| compound | symmetry | system | functional | remark | result | lab value |
|---|---|---|---|---|---|---|
| trigonal Te | - | (0001) surface, 6.0-Å-thick slab | PBE | - | ionization energy 5.57 eV | Te (P3121): ionisation energy = 4.9 eV (photoemission threshold) |
| MgO2 | R-3m | (11-20) surface, 4.8 Å film | HSE06@PBE | - | electron affinity 1.94 eV | - |
| Ta3WN4 | P-6m2 | Bi substituting for Ta (site 2 of 2), 1 in 12 | LAK | - | density of states within about 0.4 eV of the Fermi level 0.225 states/eV per atom | - |
| GaAlNP | Cm | (010) surface, 7.0 Å film | PBEsol | - | mean distance to the nearest neighbour 1.983 Å; distance between the film's outermost nuclei 6.411 Å; shortest distance between two atoms 1.818 Å | - |
| CrW<sub>3</sub>C<sub>2</sub>N<sub>2</sub> | Fmm2 | neutral missing tungsten atom (next to 4 C and 2 N), -2.4% biaxial strain in the (001) plane of the ordered structure, 24-atom supercell | PBEsol | - | density of states within about 0.4 eV of the Fermi level 0.323 states/eV per atom; spin polarisation near the Fermi level -0.58 %; net spin moment of the cell 0.960 μB; largest spin moment on one atom 0.666 μB | - |
| ordered MgSe<sub>0.75</sub>Te<sub>0.25</sub> | Cm | (010) surface, 6.5-Å-thick slab | PBEsol | - | electron affinity 3.30 eV | - |
| ordered Bi<sub>2</sub>S<sub>0.5</sub>Se<sub>1.5</sub>Te | C2/m | atomically thin sheet, 1L | PBE+D3(BJ) | - | mean distance to the nearest neighbour 2.921 Å; height between the outermost atoms 7.252 Å; lattice constant a 4.169 Å; lattice constant b 7.219 Å | - |
| orthorhombic NiSi | Pnma | (100) surface, 10.4-Å-thick slab | PET-OMat-S (machine-learned potential) | - | surface energy 1.97 J/m2 | - |
| Mg2SnSiN4 | I-4 | (100) surface, 4.7 Å film | PBE+D3 | doubtful: it includes the strain energy of another functional's geometry | surface energy 1.81 J/m2 | - |
| ZnS | Imm2 | P substituting for S, under +0.75% of biaxial strain in the (110) plane, 12.5% P | LDA | - | theoretical widest gap near the Fermi level 1.542 eV; theoretical gap between filled and empty levels 0.000 eV | undoped ZnS (phase not stated): band gap = 3.6 eV (bulk) |
| half-Heusler LiZnN | - | (110) surface, 7.0-Å-thick slab | PBE | - | electron affinity 2.38 eV | - |
| LiMg<sub>2</sub>Ga | Fm-3m | (110) surface, 9.2-Å-thick slab | LDA | - | work function 3.99 eV | - |
| ordered Cd<sub>0.75</sub>Hg<sub>0.25</sub>S<sub>0.5</sub>Se<sub>0.5</sub> | Cm | - | PBE | - | energy of formation -0.51 eV/atom | - |
| ordered Si<sub>0.5</sub>Ge<sub>0.5</sub> | P1 | magnesium replacing silicon (site 3 of 4), 1 out of 16 | LAK | doubtful: it includes the strain energy of another functional's geometry | substitution energy 1.90 eV | - |
| CoAs | Pnma | (010) surface, 7.0-Å-thick slab | r2SCAN+rVV10 | doubtful | work function 5.05 eV | - |
| PdNi | R-3m | (11-20) surface, 6.7-Å-thick slab | PET-OMat-S (machine-learned potential) | - | surface energy 1.73 J/m2 | - |